Computed values

## Ta₆Nb₂CN₃ (space group P2/m), Sb_{Nb}, 1 of 4 replaced
rev-vdW-DF2 results
near-Fermi-level density of states (DOS, window half-width ≈ 0.4 eV): 0.463 states/eV per atom

## Ag5Al7 (space group Pm), Cd substituting for Ag (site 1 of 4), 1 in 10
r2SCAN+rVV10+SOC results
near-Fermi-level density of states (DOS, window half-width ≈ 0.4 eV): 0.294 states/eV per atom

## Cr₈Rh (space group I4/mmm), V_{Cr}× (14-fold site), periodic cell with 27 atoms
HSE12s results
near-Fermi-level density of states (DOS, window half-width ≈ 0.4 eV): 0.624 states/eV per atom

## Hf4Pt4ZnCd3 (space group P-1)
DFT (r2SCAN) results
near-Fermi-level density of states (DOS, window half-width ≈ 0.4 eV): 0.371 states/eV per atom
mixing enthalpy with respect to Cmcm HfPtZn and Cmcm HfPtCd: 14.28 meV per atom

## cubic perovskite BaNbO₃ (space group Pm-3m), Ge_{Nb}, 1 of 8 replaced
rVV10 results
remark: doubtful
near-Fermi-level density of states (DOS, window half-width ≈ 0.4 eV): 0.277 states/eV per atom

## Mo₂CrMn₃ (space group R-3m)
BLYP results
near-Fermi-level density of states (DOS, window half-width ≈ 0.4 eV): 1.360 states/eV per atom

## Zr₁₂Ag₂ZnGa (space group Fm-3)
BEEF-vdW results
near-Fermi-level density of states (DOS, window half-width ≈ 0.4 eV): 1.072 states/eV per atom
mixing enthalpy with respect to Pm-3 Zr₆AgGa and Pm-3 Zr₆AgZn: -0.553 meV per atom

## D022 NbPd₃ (space group I4/mmm)
HSE12s results
near-Fermi-level density of states (DOS, window half-width ≈ 0.4 eV): 0.374 states/eV per atom

## full-Heusler TiPd₂Sn, Pt_{Pd}, 1 of 16 replaced
DFT (PBEsol) results
near-Fermi-level density of states (DOS, window half-width ≈ 0.4 eV): 0.671 states/eV per atom

## TiMo₂GaC₂ (space group P6₃/mmc), Li_{Ga}, 1 of 8 replaced
r2SCAN+D3(BJ)-ATM results
near-Fermi-level density of states (DOS, window half-width ≈ 0.4 eV): 0.388 states/eV per atom

## Mo₄GaSe₈ (space group F-43m), Fe_{Ga}, 1 of 4 replaced
r2SCAN+rVV10 results
near-Fermi-level density of states (DOS, window half-width ≈ 0.4 eV): 0.458 states/eV per atom
spin polarisation of the electronic states near the Fermi level: -14.52 %
net spin magnetic moment per cell: 8.809 μB
maximum local spin moment: 3.622 μB

## Ca₃Pt₂Rh₂Ge₄ (space group C2/m), In_{Ge} (3-fold site), 1 of 12 replaced
hybrid DFT (HSE06) results
near-Fermi-level density of states (DOS, window half-width ≈ 0.4 eV): 0.317 states/eV per atom

## La₃Cu₂BiO₈ (space group P4mm), Co_{Cu} (site 1 of 2), 1 of 4 replaced
DFT (LDA) results
near-Fermi-level density of states (DOS, window half-width ≈ 0.4 eV): 0.411 states/eV per atom
maximum local spin moment: 0.000 μB

## Sc₂Co₃Pt (space group R-3m), Pt_{Co}×, periodic cell with 24 atoms
hybrid DFT (HSE06) results
near-Fermi-level density of states (DOS, window half-width ≈ 0.4 eV): 0.383 states/eV per atom
spin polarisation of the electronic states near the Fermi level: -13.58 %
net spin magnetic moment per cell: 13.6 μB
maximum local spin moment: 1.876 μB

## HfSbSe4 (space group C2/m), neutral Sb-on-Hf antisite, 36-atom cell
r2SCAN+D3(BJ) results
near-Fermi-level density of states (DOS, window half-width ≈ 0.4 eV): 0.315 states/eV per atom

## HfSnSe2Te2 (space group P-3m1), Ta substituting for Hf, 1 in 4
OFR2 results
near-Fermi-level density of states (DOS, window half-width ≈ 0.4 eV): 0.253 states/eV per atom

## Ti₂Fe₄AlGa (space group Pmma), Hf_{Ti} (14-fold site), Hf doping level: 25%
DFT (PBEsol) results
remark: doubtful: it relaxed to a cell whose proportions differ from the given one's by over 8%
near-Fermi-level density of states (DOS, window half-width ≈ 0.4 eV): 1.107 states/eV per atom
spin polarisation of the electronic states near the Fermi level: -28.54 %
net spin magnetic moment per cell: 1.944 μB
maximum local spin moment: 0.448 μB

## Ir₃Pt (space group C2/m), Ag_{Pt}, 1 of 9 replaced
DFT (PBEsol) results
near-Fermi-level density of states (DOS, window half-width ≈ 0.4 eV): 1.047 states/eV per atom

## L12 TiIr3 (space group Pm-3m), La substituting for Ti, 1 in 8
HSEsol results
near-Fermi-level density of states (DOS, window half-width ≈ 0.4 eV): 0.535 states/eV per atom

## CaZn₂Al₂ (space group I4/mmm), Ca_{Al}×, periodic cell with 25 atoms
vdW-DF2 results
near-Fermi-level density of states (DOS, window half-width ≈ 0.4 eV): 0.376 states/eV per atom

## Sc₁₀In₃Sb₃ (space group P-62m), V_{In}×, periodic cell with 32 atoms
DFT (r2SCAN) results
near-Fermi-level density of states (DOS, window half-width ≈ 0.4 eV): 0.819 states/eV per atom

## RuZn₆ (space group Fm-3m), Cu_{Zn}, 1 of 24 replaced
HSEsol results
near-Fermi-level density of states (DOS, window half-width ≈ 0.4 eV): 0.280 states/eV per atom

## Y₃ScIr₄ (space group P4/mmm), Oᵢ×, periodic cell with 32 atoms
BEEF-vdW results
near-Fermi-level density of states (DOS, window half-width ≈ 0.4 eV): 0.406 states/eV per atom

## Ti₂Au (space group I4/mmm), Hᵢ×, periodic cell with 27 atoms
r2SCAN+SOC results
near-Fermi-level density of states (DOS, window half-width ≈ 0.4 eV): 0.726 states/eV per atom

## MgLaNi₂As₂ (space group C2/m), Pb_{Mg}, 1 of 4 replaced
DFT (LDA) results
near-Fermi-level density of states (DOS, window half-width ≈ 0.4 eV): 0.547 states/eV per atom

## IrPt₅Pd₄Si₅ (space group C2), middle one of the dopant pairs
OFR2 results
near-Fermi-level density of states (DOS, window half-width ≈ 0.4 eV): 0.339 states/eV per atom

## V₅Al (space group C2/m), Nb_{V} (site 1 of 3), 1 of 20 replaced
r2SCAN+rVV10 results
near-Fermi-level density of states (DOS, window half-width ≈ 0.4 eV): 0.994 states/eV per atom

## Ba₂IrBiO₆ (space group P-1)
DFT (r2SCAN) results
remark: doubtful
near-Fermi-level density of states (DOS, window half-width ≈ 0.4 eV): 0.302 states/eV per atom
spin polarisation of the electronic states near the Fermi level: -84.99 %
polycrystalline shear modulus in the Voigt-Reuss-Hill approximation: 39.64 GPa
VRH-averaged elastic modulus E: 108.5 GPa
maximum local spin moment: 0.994 μB
ν (Hill average): 0.369

## Mo₃Ru (space group Pm-3n)
rMS-RPBEl results
near-Fermi-level density of states (DOS, window half-width ≈ 0.4 eV): 1.060 states/eV per atom

## Sr₂Rh₄ZnSn₃ (space group P-4m2), Zn_{Sn}× (4-fold site), periodic cell with 30 atoms
hybrid DFT (HSE06) results
near-Fermi-level density of states (DOS, window half-width ≈ 0.4 eV): 0.338 states/eV per atom

## ordered PtSe₁.₂Te₀.₈ (space group P-1), As_{Se} (site 2 of 3), 1 of 12 replaced
BEEF-vdW results
near-Fermi-level density of states (DOS, window half-width ≈ 0.4 eV): 0.337 states/eV per atom

## Y₈ZnTe₄Se₃ (space group R-3m), V_{Te}× (site 1 of 2), periodic cell with 32 atoms
optB88-vdW results
near-Fermi-level density of states (DOS, window half-width ≈ 0.4 eV): 0.544 states/eV per atom